[TASK] O vacancy near the interface of SiO2 on Si3N4 (model 2), z = 1.3 Å into a-SiO2 (z = 0 at interface 1), bonding neighbors: 2 Si (remark: one site in one model; includes a wider rearrangement of the stack; the same calculation in HSE06 missed its lab check): 0/-1 CTL referenced to the VBM of amorphous Si3N4 = 2.77 eV, -1/-2 CTL referenced to the VBM of amorphous Si3N4 = 3.64 eV
[TASK] interstitial H near the interface of amorphous Al2O3 on amorphous Si3N4, 4.0 Å into the amorphous Si3N4 from interface 2, bonded to 1 N at charge +1, bonded to 1 N at charge -1 (remark: one site in one model; one charge is only metastable; the H stays a proton, with its electrons on the stack's own atoms; the same calculation in HSE06 missed its lab check): +1/0 CTL referenced to the VBM of amorphous Si3N4 = 4.94 eV, 0/-1 CTL referenced to the VBM of amorphous Si3N4 = -0.35 eV